Simulation summary

r²SCAN predicts that V3Mo3Si2 (space group R32) (+5.4% shear strain between [1-100] and [0001]) has a theoretical band gap E$_g$ of 0.0 eV.
DFT-LDA predicts that tetragonal CaFe$_2$B$_2$ (space group I4/mmm, tetragonal) (at 2 GPa) has a net magnetization of 0.3 μB per atom.
HSE gives scheelite-type hafnium germanate (remark: doubtful: two programs disagree under PBEsol) an average nearest-neighbor distance of 1.826 Å, a min. O–1NN distance of 1.767 Å and a longest O bond length in the first coordination shell of 1.767 Å.
r²SCAN+D3(BJ) gives orthorhombic La$_2$SeO$_5$ (space group Aem2, orthorhombic) (remark: doubtful) a hole eff. mass (directional harmonic avg.) of 5.641 m_e.